DFT results

With ωB97M(2) with measured sublimation enthalpies, we obtain for the reaction Ru(PF3)5(g) + 5 (CH3)2NNH2(g) → Ru(s) + 10 HCN(g) + 5 PH3(g) + 15 HF(g) (remark: the same calculation in ωB97M-V missed its lab check) a reaction enthalpy at 298 K of 19.99 eV.